Calculated properties

aluminum nitride, Hg_Al center, charge +1, spin 1, about Cs symmetry, nucleus: Al with 4 N at 1.87 to 1.90 Å, 3.84 Å from the atom with the most spin, mean of 2 alike
functional: DFT-HSE06
remark: the isotropic part lacks core polarization
isotropic ²⁷Al hyperfine coupling a: -3.67 MHz
axial ²⁷Al hyperfine coupling b (A∥ = a + 2b): 0.51 MHz